Calculated properties

beta-KBiS2, V_S^× defect, 28-site supercell, all Δμ = 0 relative to the elemental phases
functional: DFT (LDA)
remark: doubtful: it includes the strain energy of another functional's geometry
ΔEf: 2.34 eV

ordered AlSb0.5As0.5 [P-4m2], V_As^× defect, 32-site supercell, all Δμ = 0 relative to the elemental phases
functional: SevenNet-0+D3(BJ) (machine-learned potential)
ΔEf: 2.67 eV

ordered Mo0.5W0.5STe [P-6m2], H_i^× defect, biaxial ε∥ = -0.75%, (0001) plane in the ordered lattice's basis, cell size 24 atoms, μi at pure-element values
functional: PBE+D3(BJ)
ΔEf: 0.18 eV

ordered CdS0.5Se0.5 [P-4m2], Se_Cd^× defect, 32-site supercell, all Δμ = 0 relative to the elemental phases
functional: DFT-PBEsol
ΔEf: 2.74 eV

GaAlSb2 [Cm], neutral Ga vacancy, under -1% of biaxial strain in the (11-20) plane, 32-atom cell, from the pure elements
functional: DFT-PBEsol
ΔEf: 2.02 eV

Ga3Al3As5Sb [P3m1], Al_i^× defect, 36-site supercell, all Δμ = 0 relative to the elemental phases
functional: DFT-PBE
remark: doubtful
ΔEf: 2.15 eV

Si, V_Si^× defect, 32-site supercell, all Δμ = 0 relative to the elemental phases
functional: AM05
remark: doubtful: it includes the strain energy of another functional's geometry
ΔEf: 3.92 eV
expt.: Si (diamond, Fd-3m): vacancy formation energy 3.85 eV

ZrVP [Pnma], Vac_V^× defect, 24-site supercell, all Δμ = 0 relative to the elemental phases
functional: DFT-PBE
remark: doubtful: it includes the strain energy of another functional's geometry
ΔEf: 1.93 eV

Ga2AlN3 [Cmc21], neutral N vacancy (site 1 of 3), 24-atom cell, from the pure elements
functional: PET-OMAD-S (machine-learned potential)
ΔEf: 3.23 eV

ordered W0.5Mo0.5Se2 [P-6m2], V_Mo^× defect, 24-site supercell, all Δμ = 0 relative to the elemental phases
functional: PBE+D3(BJ)
ΔEf: 5.28 eV

ordered Ga0.5Al0.5N [P3m1], V_N^× defect (next to 1 Al and 3 Ga), 32-site supercell, all Δμ = 0 relative to the elemental phases
functional: SevenNet-l3i5 (machine-learned potential)
ΔEf: 4.82 eV

Hf2CSn MAX phase [P63/mmc], N_i^× defect, 32-site supercell, all Δμ = 0 relative to the elemental phases
functional: LAK
remark: doubtful: it includes the strain energy of another functional's geometry
ΔEf: 0.36 eV

FeB-type HfSi [Pnma], B_i^× defect, Si-rich case, periodic cell with 32 atoms
functional: DFT-PBE
ΔEf: 1.78 eV

TaSiAs [P4/nmm], As_i^× defect, 24-site supercell, all Δμ = 0 relative to the elemental phases
functional: DFT-PBEsol
ΔEf: 6.63 eV

TiCrCo4 [F-43m], Co_Ti^× defect, 24-site supercell, all Δμ = 0 relative to the elemental phases
functional: SevenNet-0 (machine-learned potential)
ΔEf: 2.13 eV

La2NiZnSb4 [P-4m2], V_Zn^× defect, 32-site supercell, all Δμ = 0 relative to the elemental phases
functional: DFT-r2SCAN
remark: doubtful: it includes the strain energy of another functional's geometry
ΔEf: 0.03 eV

Au2Ag [P-3m1], V_Ag^× defect, Ag-rich case, periodic cell with 27 atoms
functional: MACE-MPA-0 (machine-learned potential)
ΔEf: 0.62 eV

ordered In2S2.5Se0.5 [C2], Se_S^× defect (site 1 of 3), 40-site supercell, all Δμ = 0 relative to the elemental phases
functional: DFT-PBE
remark: doubtful: it includes the strain energy of another functional's geometry
ΔEf: 0.28 eV

Mg2GeO4 [Imma], neutral O vacancy (site 4 of 4), 28-atom cell, from the pure elements
functional: DFT-PBE
ΔEf: 4.05 eV

SrCuSb [P63/mmc], Cu_i^× defect, 24-site supercell, all Δμ = 0 relative to the elemental phases
functional: WC
remark: doubtful: it includes the strain energy of another functional's geometry
ΔEf: 1.85 eV

NiAl2 [P-3m1], V_Ni^× defect, Ni-rich case, periodic cell with 27 atoms
functional: DFT-r2SCAN
ΔEf: 1.71 eV

AlBN2 [P3m1], neutral B-on-Al antisite (site 2 of 2), under -2% of biaxial strain in the (0001) plane (on the ordered crystal's own axes), 32-atom cell, from the pure elements
functional: DFT-PBEsol
ΔEf: -0.30 eV

SnGe2Si7 [Cm], neutral Ge vacancy (next to 4 Si), 30-atom cell, from the pure elements
functional: SevenNet-l3i5 (machine-learned potential)
ΔEf: 2.79 eV

HfSiC2 [P63mc], Si_C^× defect (next to 1 Hf and 3 Si), 32-site supercell, all Δμ = 0 relative to the elemental phases
functional: DFT-r2SCAN
remark: doubtful: it includes the strain energy of another functional's geometry
ΔEf: 1.18 eV

ordered Ta0.5Nb0.5C [P4/mmm], V_Nb^× defect, 32-site supercell, all Δμ = 0 relative to the elemental phases
functional: SevenNet-0 (machine-learned potential)
ΔEf: 3.37 eV

In2GaN3 [Pm], Ga_i^× defect, 24-site supercell, all Δμ = 0 relative to the elemental phases
functional: vdW-DF-C09
remark: doubtful: it includes the strain energy of another functional's geometry
ΔEf: 5.55 eV

ordered In0.5Al0.5N [Cm], In_i^× defect, 36-site supercell, all Δμ = 0 relative to the elemental phases
functional: SevenNet-l3i5 (machine-learned potential)
ΔEf: 6.43 eV

ZrTi2C3 [P-3m1], V_C^× defect (next to 3 Ti and 3 Zr), 24-site supercell, all Δμ = 0 relative to the elemental phases
functional: r²SCAN+SOC
remark: doubtful: it includes the strain energy of another functional's geometry
ΔEf: 1.30 eV

ordered Sn0.1Si0.4Ge0.5 [I-4m2], F_i^× defect, 30-site supercell, all Δμ = 0 relative to the elemental phases
functional: r²SCAN+rVV10
ΔEf: -1.87 eV

Sb2SeTe2 [P1], neutral Te-on-Se antisite (6-fold site), 30-atom cell, from the pure elements
functional: SevenNet-l3i5+D3(BJ) (machine-learned potential)
ΔEf: 0.36 eV

Sn3In [Pm-3m], V_Sn^× defect, In-rich case, periodic cell with 32 atoms
functional: DFT-PBE
remark: doubtful
ΔEf: 0.04 eV

LaCuOS [P4/nmm], H_i^× defect, +1% biaxial (001) strain, 32-atom supercell, elemental reference states
functional: DFT-r2SCAN
remark: doubtful: it includes the strain energy of another functional's geometry
ΔEf: 2.66 eV